Simulation summary

Task: estimate the DFT-HSE06 result for GaN (wurtzite), Zn content 25% and W content 8.33% of cation sites (fully relaxed, single Ga32Zn12W4N48 SQS, single domain) (remark: the same calculation in r2SCAN+rVV10 missed its lab check).
Answer: piezoelectric tensor component d33 2.7 pm/V, piezoelectric tensor component d31 -1.2 pm/V, piezoelectric tensor component d15 -2.3 pm/V and piezoelectric strain coefficient d33,f of a laterally clamped film, along c 2.00 pm/V

Task: estimate the DFT (LDA) result for Pca2₁ ZrO2 with 3.12% Te on the cation sites (σ = 0, Zr31TeO64 SQS (one configuration), monodomain, direction 1 = longest axis, direction 3 = +P defined from the fluorite structure) (remark: not checked against measurements).
Answer: piezoelectric tensor component d33 -3.0 pm/V, piezoelectric tensor component d31 -1.0 pm/V, piezoelectric tensor component d32 -2.7 pm/V, piezoelectric tensor component d15 -2.2 pm/V, piezoelectric tensor component d24 8.5 pm/V and piezoelectric strain coefficient d33,f of a laterally clamped film, along c -4.33 pm/V

Task: estimate the r2SCAN+rVV10 result for ZnO (wurtzite), Na content 4.17% and Y content 4.17% of cation sites (fully relaxed, single Zn44Na2Y2O48 SQS, single domain) (remark: this method missed its lab check).
Answer: piezoelectric tensor component d33 19.1 pm/V, piezoelectric tensor component d31 -8.8 pm/V, piezoelectric tensor component d15 -14.7 pm/V and piezoelectric strain coefficient d33,f of a laterally clamped film, along c 8.38 pm/V

Task: estimate the DFT-PBEsol result for wurtzite-structure Ga0.75Sc0.25N with 6.25% anion-site occupancy by oxygen and 2.08% charge-compensating metal-site vacancies (fully relaxed, single Ga35Sc12N45O3 SQS, single domain) (remark: the same calculation in r2SCAN+rVV10 missed its lab check).
Answer: piezoelectric tensor component d33 10.3 pm/V, piezoelectric tensor component d31 -4.3 pm/V, piezoelectric tensor component d15 -3.9 pm/V and piezoelectric strain coefficient d33,f of a laterally clamped film, along c 6.27 pm/V

Task: estimate the DFT (LDA) result for polar orthorhombic (Pca21) Hf0.5Zr0.5O2 with Y on 6.25% of the cation sites and F on 3.12% of the anion sites (stress-free, one quasi-random Hf15Zr15Y2O62F2 cell, single domain, axis 1 the long one and 3 along the polarization as counted from fluorite) (remark: not checked against measurements).
Answer: piezoelectric tensor component d33 -2.9 pm/V, piezoelectric tensor component d31 -0.9 pm/V, piezoelectric tensor component d32 -2.3 pm/V, piezoelectric tensor component d15 -1.7 pm/V, piezoelectric tensor component d24 8.1 pm/V and piezoelectric strain coefficient d33,f of a laterally clamped film, along c -4.07 pm/V

Task: estimate the DFT-r2SCAN result for GaN (wurtzite), Ca content 8.33% and Hf content 8.33% of cation sites (fully relaxed, single Ga40Ca4Hf4N48 SQS, single domain) (remark: the same calculation in r2SCAN+rVV10 missed its lab check).
Answer: piezoelectric tensor component d33 5.2 pm/V, piezoelectric tensor component d31 -2.3 pm/V, piezoelectric tensor component d15 -3.7 pm/V and piezoelectric strain coefficient d33,f of a laterally clamped film, along c 3.56 pm/V

Q: What does r2SCAN+rVV10 give for Hf0.5Zr0.5O2:Si (polar orthorhombic, Pca2_1) with Si on 6.25% of cation sites and 3.12% of O sites vacant, the vacancies uncompensated (σ = 0, Hf15Zr15Si2O62 SQS (one configuration), monodomain, direction 1 = longest axis, direction 3 = +P defined from the fluorite structure) (remark: not checked against measurements; the polar phase is strongly distorted; uncertain, as one strain is very soft; functionals disagree widely)?
A: The piezoelectric tensor component d33 is -3.7 pm/V.

Q: What does DFT-HSE06 give for wurtzite Al0.75Sc0.25N with In on 16.7% of the cation sites (stress-free, one quasi-random Al28Sc12In8N48 cell, single domain) (remark: the same calculation in r2SCAN+rVV10 missed its lab check)?
A: The piezoelectric tensor component d33 is 12.8 pm/V, the piezoelectric tensor component d31 is -5.0 pm/V, the piezoelectric tensor component d15 is -3.3 pm/V and the piezoelectric strain coefficient d33,f of a laterally clamped film, along c is 7.80 pm/V.

Q: What does DFT-HSE06 give for Y-substituted wurtzite GaN (50% cation-site substitution) (fully relaxed, single Ga24Y24N48 SQS, single domain) (remark: the same calculation in r2SCAN+rVV10 missed its lab check)?
A: The piezoelectric tensor component d33 is 39.5 pm/V, the piezoelectric tensor component d31 is -17.0 pm/V, the piezoelectric tensor component d15 is -2.2 pm/V and the piezoelectric strain coefficient d33,f of a laterally clamped film, along c is 15.67 pm/V.

Task: estimate the DFT-PBEsol result for polar Pca2₁ ZrO2 with cation-site fractions of 12.5% Ga and 12.5% Ta (σ = 0, Zr24Ga4Ta4O64 SQS (one configuration), monodomain, direction 1 = longest axis, direction 3 = +P defined from the fluorite structure) (remark: not checked against measurements; linear only in small strains; functionals disagree widely).
Answer: piezoelectric tensor component d33 -2.6 pm/V and piezoelectric strain coefficient d33,f of a laterally clamped film, along c -6.60 pm/V

Task: estimate the DFT-r2SCAN result for AlN (wurtzite), Mg content 12.5% and Sn content 12.5% of cation sites (fully relaxed, single Al36Mg6Sn6N48 SQS, single domain) (remark: the same calculation in r2SCAN+rVV10 missed its lab check).
Answer: piezoelectric tensor component d33 6.7 pm/V, piezoelectric tensor component d31 -2.7 pm/V, piezoelectric tensor component d15 -3.3 pm/V and piezoelectric strain coefficient d33,f of a laterally clamped film, along c 4.96 pm/V

Q: What does DFT-PBEsol give for wurtzite AlN co-doped with Ca on 8.33% of cation sites and O on 8.33% of anion sites (fully relaxed, single Al44Ca4N44O4 SQS, single domain) (remark: the same calculation in r2SCAN+rVV10 missed its lab check)?
A: The piezoelectric tensor component d33 is 8.6 pm/V, the piezoelectric tensor component d31 is -3.4 pm/V, the piezoelectric tensor component d15 is -3.6 pm/V and the piezoelectric strain coefficient d33,f of a laterally clamped film, along c is 5.98 pm/V.

Q: What does DFT-r2SCAN give for Pca21-phase Hf0.5Zr0.5O2 doped with 12.5% Al and 6.25% Si (cation-site basis) and containing 3.12% compensating O vacancies (O-site basis) (σ = 0, Hf13Zr13Al4Si2O62 SQS (one configuration), monodomain, direction 1 = longest axis, direction 3 = +P defined from the fluorite structure) (remark: not checked against measurements; the polar phase is strongly distorted; uncertain, as one strain is very soft; functionals disagree widely)?
A: The piezoelectric tensor component d33 is -2.5 pm/V.

Task: estimate the r2SCAN+rVV10 result for GaN (wurtzite), Zn content 12.5% and Zr content 12.5% of cation sites (fully relaxed, single Ga36Zn6Zr6N48 SQS, single domain) (remark: this method missed its lab check).
Answer: piezoelectric tensor component d33 8.9 pm/V, piezoelectric tensor component d31 -3.6 pm/V, piezoelectric tensor component d15 -3.6 pm/V and piezoelectric strain coefficient d33,f of a laterally clamped film, along c 5.96 pm/V

Q: What does DFT-HSE06 give for GaN (wurtzite), Mg content 4.17% and Hf content 4.17% of cation sites (fully relaxed, single Ga44Mg2Hf2N48 SQS, single domain) (remark: the same calculation in r2SCAN+rVV10 missed its lab check)?
A: The piezoelectric tensor component d33 is 3.5 pm/V, the piezoelectric tensor component d31 is -1.6 pm/V, the piezoelectric tensor component d15 is -3.1 pm/V and the piezoelectric strain coefficient d33,f of a laterally clamped film, along c is 2.54 pm/V.

Q: What does DFT-PBEsol give for polar Pca2₁ Hf0.5Zr0.5O2 with cation-site fractions of 6.25% Sc and 3.12% W (σ = 0, Zr15Hf14Sc2WO64 SQS (one configuration), monodomain, direction 1 = longest axis, direction 3 = +P defined from the fluorite structure) (remark: not checked against measurements)?
A: The piezoelectric tensor component d33 is -2.3 pm/V, the piezoelectric tensor component d31 is -3.6 pm/V, the piezoelectric tensor component d32 is -2.3 pm/V, the piezoelectric tensor component d15 is -3.5 pm/V, the piezoelectric tensor component d24 is 8.4 pm/V and the piezoelectric strain coefficient d33,f of a laterally clamped film, along c is -4.09 pm/V.

Task: estimate the r2SCAN+rVV10 result for ZnO (wurtzite), Li content 4.17% and In content 4.17% of cation sites (fully relaxed, single Zn44Li2In2O48 SQS, single domain) (remark: this method missed its lab check).
Answer: piezoelectric tensor component d33 14.7 pm/V, piezoelectric tensor component d31 -7.2 pm/V, piezoelectric tensor component d15 -15.1 pm/V and piezoelectric strain coefficient d33,f of a laterally clamped film, along c 6.94 pm/V

Task: estimate the r2SCAN+rVV10 result for Pca21-phase Hf0.5Zr0.5O2 doped with 6.25% Al and 6.25% Gd (cation-site basis) and containing 3.12% compensating O vacancies (O-site basis) (σ = 0, Hf14Zr14Al2Gd2O62 SQS (one configuration), monodomain, direction 1 = longest axis, direction 3 = +P defined from the fluorite structure) (remark: not checked against measurements; uncertain, as one strain is very soft; functionals disagree widely).
Answer: piezoelectric tensor component d33 -7.5 pm/V

Q: What does r2SCAN+rVV10 give for wurtzite AlN co-doped with Ca on 4.17% of cation sites and O on 4.17% of anion sites (fully relaxed, single Al46Ca2N46O2 SQS, single domain) (remark: this method missed its lab check)?
A: The piezoelectric tensor component d33 is 6.2 pm/V, the piezoelectric tensor component d31 is -2.5 pm/V, the piezoelectric tensor component d15 is -3.0 pm/V and the piezoelectric strain coefficient d33,f of a laterally clamped film, along c is 4.60 pm/V.

Task: estimate the DFT-PBEsol result for Pca2₁ HfO2 with 18.8% Al on cation sites, compensated by vacancies on 4.69% of O sites (σ = 0, Hf26Al6O61 SQS (one configuration), monodomain, direction 1 = longest axis, direction 3 = +P defined from the fluorite structure) (remark: not checked against measurements; the polar phase is strongly distorted; uncertain, as one strain is very soft).
Answer: piezoelectric tensor component d33 -15.2 pm/V, piezoelectric tensor component d31 -7.8 pm/V, piezoelectric tensor component d32 1.2 pm/V, piezoelectric tensor component d15 -13.3 pm/V and piezoelectric tensor component d24 11.6 pm/V

Q: What does DFT (LDA) give for polar Pca2₁ ZrO2 with cation-site fractions of 3.12% In and 3.12% Nb (σ = 0, Zr30InNbO64 SQS (one configuration), monodomain, direction 1 = longest axis, direction 3 = +P defined from the fluorite structure) (remark: not checked against measurements)?
A: The piezoelectric tensor component d33 is -3.4 pm/V, the piezoelectric tensor component d31 is -1.3 pm/V, the piezoelectric tensor component d32 is -2.8 pm/V, the piezoelectric tensor component d15 is -2.2 pm/V, the piezoelectric tensor component d24 is 9.1 pm/V and the piezoelectric strain coefficient d33,f of a laterally clamped film, along c is -4.82 pm/V.

Task: estimate the r2SCAN+rVV10 result for wurtzite Ga0.75Sc0.25N with La on 4.17% of the cation sites (stress-free, one quasi-random Ga34Sc12La2N48 cell, single domain) (remark: this method missed its lab check).
Answer: piezoelectric tensor component d33 10.6 pm/V, piezoelectric tensor component d31 -4.3 pm/V, piezoelectric tensor component d15 -4.6 pm/V and piezoelectric strain coefficient d33,f of a laterally clamped film, along c 6.57 pm/V

Q: What does DFT (LDA) give for Pca2₁ HfO2 with 18.8% Ti on the cation sites (σ = 0, Hf26Ti6O64 SQS (one configuration), monodomain, direction 1 = longest axis, direction 3 = +P defined from the fluorite structure) (remark: not checked against measurements; uncertain, as one strain is very soft; functionals disagree widely)?
A: The piezoelectric tensor component d33 is -2.2 pm/V.

Q: What does DFT-HSE06 give for polar orthorhombic (Pca21) HfO2 with Sb on 18.8% of the cation sites and compensating vacancies on 4.69% of the O sites (stress-free, one quasi-random Hf26Sb6O61 cell, single domain, axis 1 the long one and 3 along the polarization as counted from fluorite) (remark: not checked against measurements)?
A: The piezoelectric tensor component d33 is -1.1 pm/V, the piezoelectric tensor component d31 is -7.6 pm/V, the piezoelectric tensor component d32 is -1.5 pm/V, the piezoelectric tensor component d15 is -11.2 pm/V, the piezoelectric tensor component d24 is 3.1 pm/V and the piezoelectric strain coefficient d33,f of a laterally clamped film, along c is -3.10 pm/V.

Q: What does DFT (LDA) give for wurtzite AlN with In on 8.33% of the cation sites, with the dopants filling whole columns along c (stress-free, Al44In4N48 cell, single domain) (remark: the same calculation in r2SCAN+rVV10 missed its lab check)?
A: The piezoelectric tensor component d33 is 5.7 pm/V, the piezoelectric tensor component d31 is -2.5 pm/V, the piezoelectric tensor component d15 is -3.5 pm/V and the piezoelectric strain coefficient d33,f of a laterally clamped film, along c is 4.22 pm/V.

Q: What does DFT-PBEsol give for polar Pca2₁ Hf0.5Zr0.5O2 with cation-site fractions of 12.5% La and 12.5% Ta (σ = 0, Hf12Zr12La4Ta4O64 SQS (one configuration), monodomain, direction 1 = longest axis, direction 3 = +P defined from the fluorite structure) (remark: not checked against measurements; the polar phase is strongly distorted; uncertain, as one strain is very soft)?
A: The piezoelectric tensor component d33 is -8.4 pm/V, the piezoelectric tensor component d31 is -11.7 pm/V, the piezoelectric tensor component d32 is -2.6 pm/V, the piezoelectric tensor component d15 is -13.4 pm/V and the piezoelectric tensor component d24 is 24.3 pm/V.

Q: What does r2SCAN+rVV10 give for B-substituted wurtzite AlN (25% of all cation sites) with neighboring c-plane cation layers filled one by one (Al36B12N48 supercell, cell relaxed to zero stress, no domain walls) (remark: this method missed its lab check)?
A: The piezoelectric tensor component d33 is 4.4 pm/V, the piezoelectric tensor component d31 is -2.0 pm/V, the piezoelectric tensor component d15 is -3.3 pm/V and the piezoelectric strain coefficient d33,f of a laterally clamped film, along c is 3.26 pm/V.

Task: estimate the DFT-r2SCAN result for wurtzite-type ZnO (stress-free, single domain) (remark: may be wrong, to judge by measurements).
Answer: piezoelectric tensor component d33 11.6 pm/V, piezoelectric tensor component d31 -5.8 pm/V, piezoelectric tensor component d15 -13.1 pm/V and piezoelectric strain coefficient d33,f of a laterally clamped film, along c 5.71 pm/V

Q: What does DFT-r2SCAN give for GaN (wurtzite), Zn content 16.7% and Ge content 16.7% of cation sites (fully relaxed, single Ga32Zn8Ge8N48 SQS, single domain) (remark: the same calculation in r2SCAN+rVV10 missed its lab check)?
A: The piezoelectric tensor component d33 is 2.3 pm/V, the piezoelectric tensor component d31 is -1.3 pm/V, the piezoelectric tensor component d15 is -2.9 pm/V and the piezoelectric strain coefficient d33,f of a laterally clamped film, along c is 1.71 pm/V.

Task: estimate the DFT-PBEsol result for Mo-doped polar orthorhombic (Pca2_1) Hf0.5Zr0.5O2 with Mo on 12.5% of the cation sites and compensating vacancies on 6.25% of the cation sites (σ = 0, Zr14Hf12Mo4O64 SQS (one configuration), monodomain, direction 1 = longest axis, direction 3 = +P defined from the fluorite structure) (remark: not checked against measurements; uncertain, as one strain is very soft; functionals disagree widely).
Answer: piezoelectric tensor component d33 -0.8 pm/V

Task: estimate the DFT-PBEsol result for wurtzite AlN with Ca on 33.3% of the cation sites and V on 16.7% of the cation sites (stress-free, one quasi-random Al24Ca16V8N48 cell, single domain) (remark: the same calculation in r2SCAN+rVV10 missed its lab check).
Answer: piezoelectric tensor component d33 11.9 pm/V, piezoelectric tensor component d31 -7.4 pm/V, piezoelectric tensor component d15 -11.7 pm/V and piezoelectric strain coefficient d33,f of a laterally clamped film, along c 4.78 pm/V

Q: What does DFT-HSE06 give for wz-AlN:Y (25 at.% of cations) with Y in unbroken [0001] columns (Al36Y12N48 supercell, cell relaxed to zero stress, no domain walls) (remark: the same calculation in r2SCAN+rVV10 missed its lab check)?
A: The piezoelectric tensor component d33 is 9.9 pm/V, the piezoelectric tensor component d31 is -4.2 pm/V, the piezoelectric tensor component d15 is -4.5 pm/V and the piezoelectric strain coefficient d33,f of a laterally clamped film, along c is 6.65 pm/V.